With PBE, we obtain for Lu2ScAlO6 (R-3) (R-3 order with 36% unlike pairs) (remark: doubtful: it includes the strain energy of another functional's geometry) a total energy with respect to the R-3 configuration with 73% unlike-atom pairs of 46.59 meV/atom.

Calculations on LaPb2TaO6 (R-3) (R-3 order with 64% unlike pairs) with MACE-MPA-0 (machine-learned potential) yield a total energy with respect to the R-3 configuration with 73% unlike-atom pairs of 35.73 meV/atom.